Calculated properties

[r2SCAN+rVV10] a bilayer of BiTeCl (Te-Bi-Cl from the bottom) on BiTeCl (Cl-Bi-Te from the bottom) in AcB CaB stacking, sites lettered from the bottom, anions in capitals (remark: not checked against measurements): interlayer spacing between the facing atomic planes = 3.319 Å, electrostatic potential step (vacuum above minus below) = -31.2 mV, interlayer shear mode of rigid layers = 13.1 cm-1, interlayer breathing mode of rigid layers = 23.1 cm-1, mean electrostatic potential at the upper layer's atoms minus the lower's = -34.7 mV, electron transfer from the lower layer to the upper = 1.20 ×10¹² cm⁻²
[DFT-LDA] a bilayer of HfSSe (Se-Hf-S from the bottom) on GaSe in AbbA BaC stacking, sites lettered from the bottom, anions in capitals, strained to a common lattice (remark: not checked against measurements): interlayer spacing between the facing atomic planes = 3.090 Å, electrostatic potential step (vacuum above minus below) = 37.4 mV, interlayer shear mode of rigid layers = 11.4 cm-1, interlayer breathing mode of rigid layers = 28.0 cm-1
[r2SCAN+rVV10] a bilayer of PtSSe (Se-Pt-S from the bottom) on H-MoTe2 in AbA BcA stacking, sites lettered from the bottom, anions in capitals, strained to a common lattice (remark: not checked against measurements): interlayer spacing between the facing atomic planes = 3.320 Å, electrostatic potential step (vacuum above minus below) = -929.2 mV, interlayer shear mode of rigid layers = 15.6 cm-1, interlayer breathing mode of rigid layers = 24.0 cm-1, electron transfer from the lower layer to the upper = 6.29 ×10¹² cm⁻²
[optB86b-vdW] bilayer of GaSe-type GaInS2 (S-In-Ga-S from the bottom) on ZrS2 in AbC AccA stacking, site order bottom to top, uppercase = anion, coherently strained layers (remark: not checked against measurements): interlayer spacing between the facing atomic planes = 2.973 Å, electrostatic potential step (vacuum above minus below) = 386.4 mV, interlayer shear mode of rigid layers = 17.1 cm-1, interlayer breathing mode of rigid layers = 35.1 cm-1
[rev-vdW-DF2] a bilayer of SnSSe (Se-Sn-S from the bottom) on HfSe2 in AbC AbC stacking, sites lettered from the bottom, anions in capitals, strained to a common lattice (remark: not checked against measurements; sensitive to the choice of valence shells): interlayer spacing between the facing atomic planes = 3.034 Å
[optB86b-vdW] bilayer of α-In2Se3-type In2Te3 (fourfold side down) on α-In2Se3-type In2Te3 (fourfold side up) in AcBbA BaAcB stacking, site order: bottom to top, uppercase = anion (remark: not checked against measurements; sensitive to the choice of valence shells): interlayer spacing between the facing atomic planes = 3.289 Å
[r2SCAN+rVV10] bilayer of GaSe-type Ga2SSe (S-Ga-Ga-Se from the bottom) on SnS2 in AbC AbbA stacking, site order bottom to top, uppercase = anion, coherently strained layers (remark: not checked against measurements): interlayer spacing between the facing atomic planes = 3.103 Å, electrostatic potential step (vacuum above minus below) = 242.2 mV, interlayer shear mode of rigid layers = 16.8 cm-1, interlayer breathing mode of rigid layers = 28.7 cm-1, electron transfer from the lower layer to the upper = -0.96 ×10¹² cm⁻²
[rev-vdW-DF2] antiparallel (AP) GaSe-type AlTe bilayer, stacked AbbA BaaB from bottom to top, site order: bottom to top, uppercase = anion (remark: not checked against measurements; sensitive to the choice of valence shells): interlayer spacing between the facing atomic planes = 3.510 Å
[DFT-LDA] a bilayer of GaSe-type Ga2SeTe (Te-Ga-Ga-Se from the bottom) on ZrSe2 in AbC AccA stacking, sites lettered from the bottom, anions in capitals, strained to a common lattice (remark: not checked against measurements; rough, as the gap is nearly or fully closed): interlayer spacing between the facing atomic planes = 3.032 Å, electrostatic potential step (vacuum above minus below) = 146.6 mV, interlayer shear mode of rigid layers = 17.1 cm-1, interlayer breathing mode of rigid layers = 32.2 cm-1
[rev-vdW-DF2] bilayer of MoSiGeN4 (N-Ge-N-Mo-N-Si-N from the bottom) on MoSiGeN4 (N-Si-N-Mo-N-Ge-N from the bottom) in AbBcBbA BaAcAaB stacking, site order: bottom to top, uppercase = anion (remark: not checked against measurements): interlayer spacing between the facing atomic planes = 2.827 Å, interlayer shear mode of rigid layers = 20.3 cm-1, interlayer breathing mode of rigid layers = 30.9 cm-1